First-principles data

RhGe4 (space group P3121)
functional: isotropic Eliashberg theory in r²SCAN
Tc (iso. Eliashberg, r2SCAN): 2.2 K
measured: superconducting temperature 2.5 K (hexagonal)

Ta₂NbC₃ (space group Immm)
functional: isotropic Eliashberg theory in r²SCAN
Tc (iso. Eliashberg, r2SCAN): 10.9 K

Pr₂IrPt₃ (space group R3̄m)
functional: isotropic Eliashberg theory in r²SCAN
Tc (iso. Eliashberg, r2SCAN): 2.7 K

NiPtSi₂ (space group P2₁/m)
functional: isotropic Eliashberg theory in r²SCAN
Tc (iso. Eliashberg, r2SCAN): 0.5 K